[rVV10] carbon (C) in No. 69, 2D slab, number of layers: 2: cleavage energy = 0.4 J/m²
[rev-vdW-DF2] O2 Pb1 Sn1 in No. 99, 2D slab, number of layers: 5: mean distance to the nearest neighbour = 2.270 Å, height between the outermost atoms = 22.45 Å, mean spacing of the layers = 5.016 Å
[DFT-PBE] As2 S6 Sn1 Tl2 in No. 147, neutral sulfur vacancy defect, periodic cell with 33 atoms: largest shift of a host atom = 0.401 Å
[optB88-vdW] ordered Zr0.5Ti0.5N in No. 166, (11-20) surface plane, film thickness 6.3 Å: work function = 2.8 eV
[DFT-PBE] ZnInGaTe4 in I-4: mean electron effective mass = 0.09 electron masses
[PET-OMat-S (machine-learned potential)] tungsten(IV) sulfide (WS2) in No. 194, 2D slab, number of layers: 1 (remark: doubtful: it includes the strain energy of another functional's geometry): formation energy = -0.8 eV per atom
[DFT (r2SCAN)] C6 Si5 Sn1 in No. 156, substitutional indium on the tin site, 1 in every 4 substituted (remark: doubtful: it includes the strain energy of another functional's geometry): substitution energy = 0.5 eV
[MEAM (force field)] Co2 Fe1 Ni2 in No. 139: volume = 11 Å³ per atom
[DFT (LDA)] Sb2STe2 in R3m (remark: doubtful): mean electron effective mass = 0.13 electron masses
[DFT-PBE] CaV2O6 in C2/m, (010) surface, 3.7 Å film: mean distance to the nearest neighbour = 1.762 Å, distance between the film's outermost nuclei = 2.497 Å, shortest distance between two atoms = 1.668 Å
[GLLB-SC] δ-gallium monoselenide, 2D slab, number of layers: 2: mean electron effective mass = 0.16 electron masses
[DFT (LDA)] ordered GeS1.4Se0.6 in No. 156, substitutional chlorine on the sulfur site (site 6 of 7), dopant: Cl, 14.3%: density of states within about 0.4 eV of the Fermi level = 0.252 states/eV per atom
[PBE0@PBE] ordered AlAs0.5Sb0.5 in No. 160, (11-20) surface plane, film thickness 10.6 Å: ionization potential = 5.7 eV
[optB88-vdW] ordered MoS0.75SeTe0.25 in No. 156, neutral molybdenum vacancy defect (site 2 of 4), 48-atom supercell, referenced to the pure elements (remark: doubtful: it includes the strain energy of another functional's geometry): formation energy = 5.1 eV
[rev-vdW-DF2] TiTaGe2Si2 in C2, (100) surface, 6.4 Å film (remark: doubtful: it includes the strain energy of another functional's geometry): surface energy = 1.9 J/m²
[DFT-PBE] scandium orthotantalate (ScTaO4) in No. 65, neutral antisite scandium on the tantalum sublattice, -1.6% biaxial strain in the (001) plane ({001} in the parent tetragonal cell), 24-atom supercell (remark: doubtful: the moment doesn't fit the electron count, so bands are partly filled on this k-mesh): net spin moment of the cell = 0.936 μB, largest spin moment on one atom = 0.222 μB
[MACE-MPA-0 (machine-learned potential)] ordered LiTa0.5Nb0.5O3 in No. 146, neutral tantalum vacancy defect, 40-atom supercell, referenced to the pure elements: formation energy = 17.3 eV
[DFT (LDA)] Ag4 Bi1 Sb1 Sr1 in No. 160, substitutional magnesium on the silver site (next to 9 Ag, 1 Bi, 3 Sb and 1 Sr), 1 in every 16 substituted (remark: doubtful: it includes the strain energy of another functional's geometry): substitution energy = -0.7 eV
[PBE+D3(BJ)] indium(II) telluride (InTe) in No. 194, 2D slab, number of layers: 1: ionization potential = 5.5 eV
[PET-OMat-S (machine-learned potential)] ZnSiN2 in R3m, neutral N vacancy (next to 1 Si), 28-atom cell, from the pure elements: formation energy = 1.1 eV
[r2SCAN+D4] C1 Zn2 in No. 136, (001) surface plane, film thickness 8.2 Å: calculated band gap = 0.0 eV
[DFT-PBE] Ag1 Li1 in No. 141, (001) surface plane, film thickness 9.1 Å: surface energy = 0.7 J/m²
[DFT-PBEsol] Br2 Hg3 Te2 in No. 199, neutral antisite bromine on the tellurium sublattice, 28-atom supercell, referenced to the pure elements (remark: doubtful): formation energy = 0.4 eV
[DFT-PBEsol] AuCu3-type LuGa3: density of states within about 0.2 eV of the Fermi level = 0.384 states/eV per atom, mean Fermi velocity = 7.899 10⁵ m/s